DFT results

| compound | symmetry | case | functional | calculated band gap [eV] |
|---|---|---|---|---|
| KC₂N₅H₄O₆ | P1 | atomically thin sheet, 2 monolayers | SCAN+rVV10 | 2.12 |
| Sr₄Ba₂Te₅S | P1̄ | - | HSE06 hybrid DFT | 2.44 |
| IrCo₇Ti₈ | I4/mmm | - | DFT (PBEsol) | 0.00 |
| SbSeCl | R3̄m | atomically thin sheet, 2 monolayers | LDA (VWN) | 1.11 |
| Sn₃RhCa₃ | C2/m | - | vdW-DF3-opt1 | 0.00 |
| PdCu₃Ir₄ | C222 | - | r2SCAN meta-GGA | 0.00 |
| CuAl5 | Pmmm | (110) surface, 6.7 Å film | DFT (PBEsol) | 0.00 |
| Sn₄CuAuPd₂ | - | (101̄0) thin film, thickness t ≈ 11 Å | HISS+SOC | 0.00 |
| Au₃Ni(110) surface | P4/mmm | 6.1 Å thin film | HSE06 hybrid DFT | 0.00 |
| Ba4AgIn | P4/mmm | (101) surface, 7.9 Å film | HISS | 0.00 |
| SnAgY | P6₃mc | - | HSE06 hybrid DFT | 0.00 |
| Nb5Co4Ru2Pt | Imm2 | - | HSE06 hybrid DFT | 0.00 |
| Al₃PtRu₄Ti₂(112̄0) surface | R3m | 8.5 Å thin film | HSE12 | 0.00 |
| Zr₃HfSe₈ | R3̄m | - | GLLB-SC | 0.97 |
| AuPd₂RhSc₄(101̄0) surface | R3̄m | 6.7 Å thin film | HSE06 hybrid DFT | 0.00 |
| Zn₃Se₂Te(100) surface | I4̄m2 | 8.2 Å thin film | HSE06 hybrid DFT | 2.50 |
| NiCoAs(110) surface | F4̄3m | 9.5 Å thin film | HSE03 | 0.00 |
| BC2V6 | R-3 | - | HSE06 hybrid DFT | 0.00 |
| Al₂PSb(110) surface | I4̄2d | 6.2 Å thin film | r2SCAN meta-GGA | 0.36 |
| In2TiO3 | Pnma | (100) surface, 12.0 Å film | HSE06 hybrid DFT | 1.71 |
| LaTlSSe | R3m | (11-20) surface, 10.7 Å film | rMS-RPBEl | 1.81 |
| Ni2SSe3 | C2/m | - | DFT-LDA | 0.00 |
| NbK₂Cl₂Br₄ | C2/m | - | TM | 0.00 |
| CaAg4Zn2 | I4/mmm | (100) surface, 10.4 Å film | HISS | 0.00 |